Relaxed structures from a DFT study of the aqueous cleavage of the Si-N bond of Si(OH)3-NHSiF3 (a cluster model of silicon nitride) by OH⁻; 3 further explicit waters

They can include metastable forms and fragments. Learned potentials proposed many of the starting structures.

The reactants' complex (3 F, 11 H, 1 N, 7 O and 2 Si atoms, charge -1, singlet), relaxed in B3LYP-D4 in a continuum of water:
24
pbc="F F F"
O 0.966 -0.137 -0.402
Si 0.303 1.151 0.255
O 1.053 1.746 1.598
O 0.218 2.492 -0.701
N -1.335 0.667 0.693
Si -1.977 -0.852 0.496
F -1.21 -2.028 1.26
F -2.063 -1.38 -1.01
F -3.478 -0.913 1.041
O 2.144 -1.865 1.155
O 1.653 -0.304 3.333
O 0.512 -0.596 -2.928
O -0.637 1.855 -3.231
H 1.624 -2.682 1.131
H 1.256 1.07 2.291
H -0.13 2.337 -1.613
H -1.944 1.367 1.12
H -0.282 0.927 -3.22
H 0.862 -0.63 3.789
H 1.831 -0.97 2.618
H 0.689 -0.463 -1.939
H -0.129 -1.32 -2.975
H -1.6 1.757 -3.28
H 1.676 -1.23 0.518

The products' complex (3 F, 11 H, 1 N, 7 O and 2 Si atoms, charge -1, singlet), relaxed in B3LYP-D4 in a continuum of water:
24
pbc="F F F"
O 1.732 1.714 0.958
Si 1.337 0.116 1.001
O 1.563 -0.533 -0.529
O 2.517 -0.477 2.001
N -1.087 -1.14 -1.2
Si -0.123 -0.716 -2.482
F -1.078 -0.855 -3.777
F 1.104 -1.647 -2.914
F 0.395 0.798 -2.632
O -1.981 1.61 0.943
O -0.155 -0.226 1.41
O -0.167 2.966 -0.598
O -0.825 -2.615 2.33
H 1.124 2.264 0.405
H 2.437 -0.41 -0.929
H 2.451 -1.411 2.246
H -0.841 -0.934 -0.223
H -2.682 1.181 0.43
H -1.317 0.878 1.145
H -2.082 -1.286 -1.353
H -0.082 2.456 -1.42
H -0.918 2.535 -0.114
H -0.762 -2.564 3.294
H -0.56 -1.704 2.007

An intermediate (3 F, 11 H, 1 N, 7 O and 2 Si atoms, charge -1, singlet), relaxed in B3LYP-D4 in a continuum of water:
24
pbc="F F F"
O 1.578 -0.627 -0.602
Si 0.878 -0.11 0.859
O -0.778 0.276 1.038
O 1.87 0.057 2.218
N 1.084 1.64 0.311
Si -0.099 2.786 0.334
F -1.375 2.602 -0.625
F 0.486 4.208 -0.148
F -0.759 3.124 1.758
O 0.134 0.099 -2.875
O -2.175 -0.498 -1.34
O -1.258 -2.955 -0.365
O 0.585 -1.822 1.262
H 1.687 -1.589 -0.643
H -1.308 -0.398 1.486
H 2.168 0.97 2.335
H 1.962 1.894 -0.14
H 0.736 -0.111 -2.126
H -1.8 0.011 -0.593
H -0.749 -0.078 -2.485
H -1.93 -1.422 -1.1
H -0.765 -3.488 -1.006
H 0.394 -1.984 2.196
H -0.566 -2.585 0.249

An intermediate (3 F, 11 H, 1 N, 7 O and 2 Si atoms, charge -1, singlet), relaxed in B3LYP-D4 in a continuum of water:
24
pbc="F F F"
O 0.858 0.626 1.249
Si 0.859 1.205 -0.323
O -0.298 2.355 -0.711
O 1.572 0.308 -1.543
N -0.74 -0.084 -0.605
Si -2.257 0.534 -0.106
F -3.263 -0.659 0.225
F -2.999 1.367 -1.236
F -2.225 1.397 1.223
O 2.208 2.26 -0.181
O -0.774 -1.247 2.632
O 1.801 -2.516 -1.146
O -0.38 -2.523 0.355
H 1.593 0.961 1.784
H 0.014 3.271 -0.732
H 2.449 0.641 -1.789
H -0.756 -0.227 -1.623
H 2.133 2.969 0.474
H -0.685 -1.843 1.826
H -0.225 -0.485 2.361
H 0.974 -2.598 -0.578
H 1.815 -1.562 -1.361
H -0.568 -1.097 -0.191
H -1.106 -3.053 -0.003
